When In3 Mg1 (No. 221) is calculated with r²SCAN, the average partial charge on magnesium by Bader partitioning is 1.44 e and the average partial charge on indium by Bader partitioning is -0.48 e.